When the reaction Ru(dmbd)(CO)3 → Ru(dmbd)(CO)2* + CO (Ru(dmbd)(CO)3 = tricarbonyl(2,3-dimethylbutadiene)ruthenium) on hydroxylated monoclinic HfO<sub>2</sub>(-111) surface with 2.3 terminal and 2.3 bridging OH groups per nm² (surface cell area 1.31 nm²) is calculated with r2SCAN+rVV10 (remark: not checked against measurements), the reaction energy (from the separated reactants to the adsorbed products) is -0.44 eV, the reaction energy (from the separated reactants to the separated products) is 0.22 eV and the desorption energy of the gaseous product is 0.66 eV. We ran r2SCAN+rVV10 on the reaction [C6H5S]* + Mo(CO)6 → [C6H5S]Mo(CO)5* + CO at a full inhibitor layer of benzenethiol (bound by PhSH → C6H5S* + ½ H2; 2.8 per nm²) on bare (100) face of TiN (surface cell area 1.78 nm²) (remark: not checked against measurements) and found that its reaction energy (from the separated reactants to the adsorbed products) is 0.01 eV.